Simulation summary

Task: estimate the r²SCAN result for CrOsRu4Ta6 (space group Immm).
Answer: longest Ru–neighbour distance in the first coordination sphere 3.213 Å

Task: estimate the r²SCAN result for Ru6TaTi5 (space group Cmmm) ((100) in-plane biaxial strain of -2%).
Answer: longest Ru–neighbour distance in the first coordination sphere 2.692 Å and lattice strain perpendicular to the (100) planes 1.688 %